First-principles data

When B<sub>2</sub>O<sub>3</sub>-II (ion: O, by: vacancy, directions: 1) is calculated with r2SCAN (on a learned potential's structures, which DFT didn't relax again where its forces were small, with any size correction from that potential's own relaxations), the migration barrier for O by vacancies along the easiest path is 2.47 eV. We ran r2SCAN (on a learned potential's structures, which DFT didn't relax again where its forces were small, with any size correction from that potential's own relaxations) on BaPbZr<sub>2</sub>O<sub>6</sub> (R3) (ion: O, by: vacancy, directions: 1) and found that its migration barrier for O by vacancies along the easiest path is 0.57 eV. We ran r2SCAN (on a learned potential's structures, which DFT didn't relax again where its forces were small, with any size correction from that potential's own relaxations) on Y<sub>2</sub>Ti<sub>2</sub>O<sub>7</sub> (C2/m) (ion: O, by: vacancy, directions: 1) and found that its migration barrier for O by vacancies along the easiest path is 1.68 eV.